First-principles data

At the Ziman's formula (on r2SCAN's electron-phonon coupling, with PBEsol's spin-orbit correction) level, hexagonal Cr₃SiTa₂ in P6₃/mmc shows a temperature coefficient of the phonon-limited resistivity at 300 K (r2SCAN, with any spin-orbit correction) of 0.403 % per K.
At the Ziman's formula (on r2SCAN's electron-phonon coupling, with PBEsol's spin-orbit correction) level, tetragonal GaGeHf₄ in P4/mcc (spin-orbit: if heavy) shows a temperature coefficient of the phonon-limited resistivity at 300 K (r2SCAN, with any spin-orbit correction) of 0.354 % per K.
According to Ziman's formula (on r2SCAN's electron-phonon coupling, with PBEsol's spin-orbit correction), rock-salt BiY in Fm3̄m has a temperature coefficient of the phonon-limited resistivity at 300 K (r2SCAN, with any spin-orbit correction) of 0.351 % per K.
At the Ziman's formula (on r2SCAN's electron-phonon coupling, with PBEsol's spin-orbit correction) level, Pd3Pb2P in P4132 (spin-orbit: if heavy) shows a temperature coefficient of the phonon-limited resistivity at 300 K (r2SCAN, with any spin-orbit correction) of 0.343 % per K.
According to Ziman's formula (on r2SCAN's electron-phonon coupling, with PBEsol's spin-orbit correction), Ti5CuSb3 in P63/mcm has a temperature coefficient of the phonon-limited resistivity at 300 K (r2SCAN, with any spin-orbit correction) of 0.370 % per K.
At the Ziman's formula (on r2SCAN's electron-phonon coupling, with PBEsol's spin-orbit correction) level, Hf2ZnN in Cmcm shows a temperature coefficient of the phonon-limited resistivity at 300 K (r2SCAN, with any spin-orbit correction) of 0.376 % per K.
According to Ziman's formula (on r2SCAN's electron-phonon coupling, with PBEsol's spin-orbit correction), rhombohedral Pt₂Te₃ in R3̄m has a temperature coefficient of the phonon-limited resistivity at 300 K (r2SCAN, with any spin-orbit correction) of 0.348 % per K.
At the Ziman's formula (on r2SCAN's electron-phonon coupling, with PBEsol's spin-orbit correction) level, alpha-Hf shows a temperature coefficient of the phonon-limited resistivity at 300 K (r2SCAN, with any spin-orbit correction) of 0.346 % per K.